Computed values

Within transition-state theory on optB88-vdW//r2SCAN+rVV10, chlorotrimethylsilane adsorbed on methylated amorphous SiO2 with 2.8 Si-CH3/nm² and 1.4 OH/nm² (model of SiOCH) (1.45 nm² cell, gas at 10 Pa) (remark: not checked against measurements; one patch of a glass that a learned potential made; the slab may have a lower form) is found to have a common logarithm of the fraction of sites occupied by the intact molecule at equilibrium at 250 °C, disregarding reactions of -5.4.

Within transition-state theory on r2SCAN+rVV10, pentanenitrile adsorbed on a-HfO2 with a surface OH coverage of 6.7 per nm² (1.19 nm² cell, gas at 10 Pa) (remark: not checked against measurements; one patch of a glass that a learned potential made) is found to have a common logarithm of the fraction of sites occupied by the intact molecule at equilibrium at 250 °C, disregarding reactions of -3.1.

Bis(cyclopentadienyl)ruthenium adsorbed on a full inhibitor layer of acetic acid (bound by AcOH → C2H3O2* + ½ H2; 7.6 per nm²) on clean Ru(0001) (1.57 nm² cell, gas at 10 Pa) was studied in transition-state theory on r2SCAN+rVV10 (remark: not checked against measurements; with estimated vibrations), where its common logarithm of the fraction of sites occupied by the intact molecule at equilibrium at 250 °C, disregarding reactions equals -9.5.

Tetrakis(dimethylamido)hafnium adsorbed on a full inhibitor layer of aniline (bound by aniline + OH* → C6H6N* + H2O; 4.2 per nm²) on model native oxide of Cu: Cu2O(100), bridging OH coverage 5.6 per nm² (1.43 nm² cell, gas at 10 Pa) was studied in transition-state theory on r2SCAN+rVV10 (remark: not checked against measurements; with estimated vibrations), where its common logarithm of the fraction of sites occupied by the intact molecule at equilibrium at 250 °C, disregarding reactions equals -8.9.

Within transition-state theory on optB88-vdW//r2SCAN+rVV10, isopropoxodimethylaluminium adsorbed on clean Cu(111) (0.88 nm² cell, gas at 10 Pa) (remark: not checked against measurements) is found to have a common logarithm of the fraction of sites occupied by the intact molecule at equilibrium at 250 °C, disregarding reactions of -2.1.

Within transition-state theory on r2SCAN+rVV10, tetrakis(dimethylamido)hafnium adsorbed on a full inhibitor layer of butanal (bound by butanal → C4H7O* + ½ H2; 5.6 per nm²), less one molecule per cell, on bare TiN(100) (1.78 nm² cell, gas at 10 Pa) (remark: not checked against measurements; with estimated vibrations) is found to have a common logarithm of the fraction of sites occupied by the intact molecule at equilibrium at 250 °C, disregarding reactions of -8.0.

AsH3 adsorbed on Cl-passivated Si(100)-2×1 with each dimer atom bonded to one Cl (1.18 nm² cell, gas at 10 Pa) was studied in transition-state theory on rev-vdW-DF2//r2SCAN+rVV10 (remark: not checked against measurements), where its common logarithm of the fraction of sites occupied by the intact molecule at equilibrium at 250 °C, disregarding reactions equals -9.1.

Within transition-state theory on ωB97M-V//r2SCAN+rVV10, bis(ethylcyclopentadienyl)ruthenium adsorbed on a full inhibitor layer of acetylacetone (enol) (bound by Hacac + OH* → C5H7O2* + H2O; 3.1 per nm²) on a-Ta2O5 with a surface OH coverage of 4.7 per nm² (1.27 nm² cell, gas at 10 Pa) (remark: not checked against measurements; crowded by its periodic images; one patch of a glass that a learned potential made; the slab has a lower form; with estimated vibrations) is found to have a common logarithm of the fraction of sites occupied by the intact molecule at equilibrium at 250 °C, disregarding reactions of -4.8.

Within transition-state theory on HSE06-D3(BJ)//r2SCAN+rVV10, (tert-butyl)(dimethylamino)dimethylsilane adsorbed on a-Al2O3 with a surface OH coverage of 7.2 per nm² (1.11 nm² cell, gas at 10 Pa) (remark: not checked against measurements; one patch of a glass that a learned potential made; the slab has a lower form) is found to have a common logarithm of the fraction of sites occupied by the intact molecule at equilibrium at 250 °C, disregarding reactions of -4.6.

Tricarbonyl(cycloheptatriene)molybdenum adsorbed on a full inhibitor layer of ethanol (bound by EtOH → C2H5O* + ½ H2; 5.9 per nm²) on clean Mo(110) (1.54 nm² cell, gas at 10 Pa) was studied in transition-state theory on optB88-vdW//r2SCAN+rVV10 (remark: not checked against measurements; it binds more strongly between the inhibitors; with estimated vibrations), where its common logarithm of the fraction of sites occupied by the intact molecule at equilibrium at 250 °C, disregarding reactions equals -7.7.

H2 adsorbed on a full inhibitor layer of methanesulfonic acid (bound by MeSO3H → CH3SO3* + ½ H2; 6.1 per nm²) on clean W(110) (1.48 nm² cell, gas at 10 Pa) was studied in transition-state theory on r2SCAN+rVV10 (remark: this method missed its lab check on layers' densities and losses), where its common logarithm of the fraction of sites occupied by the intact molecule at equilibrium at 250 °C, disregarding reactions equals -7.7.

Tricarbonyl(trimethylenemethane)ruthenium adsorbed on a full inhibitor layer of acetylacetone (enol) (bound by Hacac → C5H7O2* + ½ H2; 2.4 per nm²), less one molecule per cell, on clean Pt(111) (1.67 nm² cell, gas at 10 Pa) was studied in transition-state theory on optB88-vdW//r2SCAN+rVV10 (remark: not checked against measurements; with estimated vibrations), where its common logarithm of the fraction of sites occupied by the intact molecule at equilibrium at 250 °C, disregarding reactions equals 0.0.

Within transition-state theory on rev-vdW-DF2//r2SCAN+rVV10, MoO2Cl2 adsorbed on a full inhibitor layer of CF3COOH (bound by CF3COOH + NH2* → C2O2F3* + NH3; 3.4 per nm²), less one molecule per cell, on amorphous Si3N4 surface with 4.3 NH2 nm⁻² and 4.3 NH nm⁻² (1.16 nm² cell, gas at 10 Pa) (remark: not checked against measurements; one patch of a glass that a learned potential made; the slab has a lower form; with estimated vibrations) is found to have a common logarithm of the fraction of sites occupied by the intact molecule at equilibrium at 400 °C, disregarding reactions of -8.0.

Within transition-state theory on r2SCAN+rVV10, RuO4 adsorbed on clean (001) surface of C54-type TiSi2 (1.57 nm² cell, gas at 10 Pa) (remark: not checked against measurements; includes a rearrangement of the surface; the adsorbed molecule has a nearly broken bond; the slab has a lower form) is found to have a common logarithm of the fraction of sites occupied by the intact molecule at equilibrium at 250 °C, disregarding reactions of 0.0.

MoCl5 adsorbed on a full inhibitor layer of aniline (bound by aniline + OH* → C6H6N* + H2O; 3.6 per nm²), less one molecule per cell, on wurtzite CoO(0001) with 5.7 bridging OH per nm² (a model of cobalt's native oxide) (1.40 nm² cell, gas at 10 Pa) was studied in transition-state theory on HSE06-D3(BJ)//r2SCAN+rVV10 (remark: not checked against measurements; the reference layer relaxed to a lower form; with estimated vibrations), where its common logarithm of the fraction of sites occupied by the intact molecule at equilibrium at 400 °C, disregarding reactions equals 0.0.

Tris(acetylacetonato)ruthenium adsorbed on AlN(0001) with 75% of the surface Al atoms bearing NH2 and 25% bearing NH3 (1.00 nm² cell, gas at 10 Pa) was studied in transition-state theory on rev-vdW-DF2//r2SCAN+rVV10 (remark: not checked against measurements; crowded by its periodic images; the polar slab has an unscreened field), where its common logarithm of the fraction of sites occupied by the intact molecule at equilibrium at 250 °C, disregarding reactions equals -10.1.